Formula, Symmetry, System, Method, Result, experiment
Al3As2Sb, P3m1, -1% biaxial strain in the (0001) plane, WC, calculated band-gap energy 0.4 eV, -
Bi1 Cu2 S4 Sb1, No. 11, "+2.4% [010] uniaxial strain, lateral dimensions fixed", PET-OMat-S+D3(BJ) (machine-learned potential), strain-induced change in total energy 3.667 meV/atom; tension-positive uniaxial stress 2.293 GPa, -
CoFe2O4, Fd-3m, -1% biaxial strain in the (001) plane, DFT-PBEsol, calculated density 6.020 g/cm3; ⟨dNN⟩ 1.898 Å; minimum first-shell distance around Co 1.888 Å; first-shell Co bond distance (max.) 1.888 Å; strain perpendicular to the (001) plane 1.390 %, "unstrained CoFe2O4 (spinel, Fd-3m): density = 5.29 g/cm³ (X-ray density)"
ThHf2O6, C2/m, -, DFT (r2SCAN), lowest zone-center optical phonon frequency (negative if imaginary) 96.62 cm⁻¹; average high-frequency dielectric constant 4.008; long-wavelength index of refraction (isotropic average) 2.002, -
InAlP2, R3m, -, SevenNet-l3i5 (machine-learned potential), volume 24 Å³/atom, -
As3 Ga4 N1, No. 156, -, DFT-PBEsol, volume 20 Å³/atom, -
La1 Lu1 O6 Sc2, No. 6, -, DFT-PBEsol, electron effective mass m* 1.33 m_e, -
Mg1 O2 Zn1, No. 65, "biaxial ε∥ = -0.8%, (001) plane", PET-OMAD-S (machine-learned potential), volume 12 Å³/atom, -